## Ca2Al3Si (space group R-3m), (0001) surface
r2SCAN results
surface formation energy: 0.9 J/m2

## ScMo<sub>2</sub>O<sub>6</sub> (space group P2<sub>1</sub>/c, #14)
HSE06 results
average volume per atom: 11 Å³ per atom

## Ta16SiC8As7 (space group P-6m2)
r2SCAN results
mass density: 13.01 g/cm3
energy relative to the most stable decomposition products: 13 meV/atom
cohesion energy: 7.31 eV atom⁻¹
DOS at the Fermi level: 0.30 per eV per atom

## MgGaO(BO<sub>3</sub>) (space group Pnma, #62), (010) face
band alignment in G0W0 (on r2SCAN's bands) results
G0W0 ionization potential: 7.81 eV
electron affinity from one-shot GW: 1.21 eV